DFT results

We ran r2SCAN+rVV10 on a neutral Hf vacancy in Hf2MnIr (space group Fm-3m) (32-atom cell, from the pure elements) (remark: doubtful: it includes the strain energy of another functional's geometry) and found that its formation enthalpy is 4.8 eV.

When a neutral interstitial copper atom in Ge5Si (space group C2, no. 5) (48-site supercell, μ_Si at the Si-rich limit) is calculated with HSE06 hybrid DFT (remark: doubtful: it includes the strain energy of another functional's geometry), the formation enthalpy is 1.1 eV.

When a neutral indium vacancy (next to 2 As and 2 P) in In5P2AsSb2 (space group Cm, no. 8) (30-atom host supercell, chemical potentials taken from the elemental phases) is calculated with r2SCAN meta-GGA (remark: doubtful), the formation enthalpy is 4.0 eV.

We ran HSE06 hybrid DFT on a neutral germanium-on-rhodium antisite defect in Y3RhGe3 (space group P-1, no. 2) (28-atom host supercell, chemical potentials taken from the elemental phases) (remark: doubtful: it includes the strain energy of another functional's geometry) and found that its formation enthalpy is 1.9 eV.

We ran HSE06 hybrid DFT on a neutral Ni-on-Zn antisite in Ni6Zn2C (space group Fm-3m) (36-atom cell, from the pure elements) (remark: doubtful: it includes the strain energy of another functional's geometry) and found that its formation enthalpy is 1.6 eV.

We ran r2SCAN+D3(BJ)-ATM on a neutral Na vacancy (site 1 of 2) in Na2LiRhCl6 (space group R3) (30-atom cell, from the pure elements) (remark: doubtful: it includes the strain energy of another functional's geometry) and found that its formation enthalpy is 4.5 eV.

When a neutral lithium vacancy in Li4Sr3Si2N6 (space group C2/m, no. 12) (45-atom host supercell, chemical potentials taken from the elemental phases) is calculated with PET-OMat-S (machine-learned potential), the formation enthalpy is 1.5 eV.

We ran r2SCAN+SOC on a neutral zirconium-on-silver antisite defect (12-fold site) in ZrAg2In (space group P4mm, no. 99) (32-atom host supercell, chemical potentials taken from the elemental phases) (remark: doubtful: it includes the strain energy of another functional's geometry) and found that its formation enthalpy is 0.0 eV.

We ran r2SCAN+D3(BJ)-ATM+SOC on a neutral selenium vacancy (site 1 of 3) in Pt5S4Se3Te3 (space group P1, no. 1) (30-atom host supercell, chemical potentials taken from the elemental phases) (remark: doubtful: it includes the strain energy of another functional's geometry) and found that its formation enthalpy is 1.7 eV.

When a neutral boron vacancy (site 3 of 3) in NbW2MoB4 (space group Amm2, no. 38) (24-atom host supercell, chemical potentials taken from the elemental phases) is calculated with PET-MAD-S 1.6 (machine-learned potential), the formation enthalpy is 1.2 eV.

We ran HSE06 hybrid DFT on a neutral gallium vacancy (site 3 of 3) in Ir6CoGa5 (space group Immm, no. 71) (24-atom host supercell, chemical potentials taken from the elemental phases) (remark: doubtful: it includes the strain energy of another functional's geometry) and found that its formation enthalpy is 2.7 eV.

When a neutral Co vacancy in Rh2CoAl3 (space group P4/mmm) (24-atom cell, from the pure elements) is calculated with HSE06 hybrid DFT (remark: doubtful: it includes the strain energy of another functional's geometry), the formation enthalpy is 1.5 eV.

When a neutral interstitial oxygen atom in Ni6Zn2Ge (space group P-62m, no. 189) (27-atom host supercell, chemical potentials taken from the elemental phases) is calculated with r2SCAN+rVV10 (remark: doubtful: it includes the strain energy of another functional's geometry), the formation enthalpy is 0.1 eV.

We ran HSE06 hybrid DFT on a neutral lanthanum vacancy (site 1 of 3) in La5Si2Sb (space group Fmmm, no. 69) (32-atom host supercell, chemical potentials taken from the elemental phases) (remark: doubtful: it includes the strain energy of another functional's geometry) and found that its formation enthalpy is 0.4 eV.

We ran DFT (PBEsol) on a neutral H interstitial in Cs2SiH6 (space group Fm-3m) (36-atom cell, from the pure elements) and found that its formation enthalpy is 1.2 eV.

When a neutral Cs-on-K antisite in Cs2RbK2CuSb2 (space group R-3m) (32-atom cell, from the pure elements) is calculated with DFT (PBEsol), the formation enthalpy is 0.1 eV.